Calculated properties

With LDA on r2SCAN+rVV10 geometries, we obtain for a free-standing (-111) film of 5 cation layers cut from monoclinic (P21/c) Hf0.5Zr0.5O2 (Hf and Zr in alternate planes, with 1 H2O taken up on each face per 44 Å² cell) (remark: the same calculation in r2SCAN+rVV10 missed its lab check) a surface energy (mean of both faces, relative to the crystal and free H2O at 0 K) of 0.68 J/m² and an energy change from the bare film (per H2O taken up, negative if favorable) of -1.818 eV. Calculations on a slab model of the orthorhombic Pca21 ZrO2 (011) surface (free-standing, 8 cation layers) (polar axis along c, under -3% biaxial strain, 1 OH⁻ adsorbed on the positive surface and 1 H⁺ on the negative surface per 36 Å² cell) with r2SCAN on r2SCAN+rVV10 geometries (remark: not checked against measurements; it may have no barrier to the lower form; only metastable) yield a surface energy (mean of both faces, relative to the equally strained crystal and free H2O at 0 K) of 1.05 J/m² and an energy relative to the bulk monoclinic (P21/c) phase without strain and free H2O at 0 K of 424.6 meV per cation. With r2SCAN on r2SCAN+rVV10 geometries, we obtain for an unsupported 3-cation-layer HfO2 (101) slab cleaved from the tetragonal P42/nmc phase (indices in the a, b, c = 3.6, 3.6, 5.2 Å setting, adsorbate-free) (remark: not checked against measurements) a surface energy (mean of both faces) of 1.30 J/m², an energy relative to the bulk monoclinic (P21/c) phase of 754.5 meV per cation, an energy of the crystal that it was cut from relative to the bulk monoclinic (P21/c) phase of 147.5 meV per cation and a magnitude of the difference between its faces' vacuum levels of 0.00 eV. Calculations on a free-standing α-Al2O3(0001) slab (corundum, R-3c) with 8 cation layers (lattice allowed to relax in the film plane, areas evaluated as cut, nothing adsorbed, axes of the 4.8 × 4.8 × 13.0 Å cell) with one-shot HSE06 on r2SCAN+rVV10 orbitals and geometries (remark: not checked against measurements) yield a surface energy (mean of both faces) of 1.70 J/m² and an energy relative to the bulk α (corundum, R-3c) phase of 259.2 meV per cation. Calculations on a free-standing (101) film of 4 cation layers cut from rutile (P42/mnm) TiO2 (bare) with LDA on r2SCAN+rVV10 geometries (remark: not checked against measurements) yield a surface energy (mean of both faces) of 1.34 J/m² and a magnitude of the difference between its faces' vacuum levels of 0.00 eV. With RPBE on rescaled PBEsol geometries, we obtain for the (11 -1 1) surface of elemental rhodium [Fm-3m] (vicinal to (100), no surface reconstruction) (remark: not checked against measurements) a surface energy of 2.20 J/m². With PBEsol on r2SCAN+rVV10 geometries, we obtain for a free-standing (110) film of 16 cation layers cut from rock salt (Fm-3m) AlN (bare) (remark: not checked against measurements) a surface energy (mean of both faces) of 3.42 J/m², an energy relative to the bulk wurtzite (P63mc) phase of 513.9 meV per cation, an energy of the crystal that it was cut from relative to the bulk wurtzite (P63mc) phase of 207.2 meV per cation and a magnitude of the difference between its faces' vacuum levels of 0.00 eV. With r2SCAN on r2SCAN+rVV10 geometries, we obtain for a free-standing α-PbO2-type (Pbcn) SnO2(001) slab with 7 cation layers (indices in the a, b, c = 4.7, 5.7, 5.2 Å setting, adsorbate-free) (remark: not checked against measurements) a surface energy (mean of both faces) of 1.72 J/m², an energy relative to the bulk rutile (P42/mnm) phase of 464.7 meV per cation, an energy of the crystal that it was cut from relative to the bulk rutile (P42/mnm) phase of 50.4 meV per cation and a magnitude of the difference between its faces' vacuum levels of 0.00 eV.